a-In-Zn-O (cation ratio In:Zn = 1:2), In atom (with a share of the trapped electrons; neighbours O at 2.15, 2.16, 2.16, 2.33 and 2.37 Å; nearest metal Zn at 2.76 Å; 2.1 Å from the defect) at an O vacancy (charge 0; the missing O was bonded to 2 In and 2 Zn; nearest metals Zn at 1.7 Å, In at 1.8 Å, In at 2.1 Å, Zn at 2.9 Å and Zn at 3.5 Å) | LAK on r²SCAN geometries (remark: such values missed their lab check, which had only other elements; a learned potential made the glass; it may ionize in a larger cell) | indium-115 quadrupolar coupling C_Q -61 MHz | EFG asymmetry parameter η 0.24
amorphous InGaZnO4, In atom (bonded to 6 O; 3.89 Å from the defect) at an O vacancy holding two H (charge 0; as two H on metals; the missing O was bonded to 1 In and 2 Ga; nearest metals Ga at 2.0 Å, Ga at 2.0 Å, In at 2.4 Å, Zn at 2.9 Å and Zn at 3.0 Å) | LAK on r²SCAN geometries (remark: such values missed their lab check, which had only other elements; a learned potential made the glass) | indium-115 quadrupolar coupling C_Q -139 MHz